{"formula": "Mg2TeI2", "sg": "No. 166", "xc": "HSE06+D3", "net magnetic moment [μB per atom]": 0.00}
{"formula": "wurtzite-derived Mg2PN3", "xc": "r2SCAN+rVV10", "density [g/cm³]": 3.14, "energy above competing phases [meV/atom]": -247, "cohesive energy [eV/atom]": 4.77}
{"formula": "HfSeS", "sg": "No. 11", "xc": "HSE06+D3", "formation energy [eV per atom]": -1.65}
{"formula": "B4C (boron carbide)", "sg": "No. 8", "xc": "an independent-particle absorption spectrum (r2SCAN+rVV10, shifted to HSE06's gap)", "computed height of the onset of absorption above the band gap [eV]": 0.68, "birefringence at 589 nm": 0.056, "refractive index at 589 nm": 2.66, "experiment": "B4C (trigonal, R-3m): refractive index 3.231 (at 589 nm)"}